Calculated properties

Calculations on cubic InNi4Tb (100) (F-43m) with RPBE yield a DFT (RPBE) adsorption energy for O* of -0.54 eV.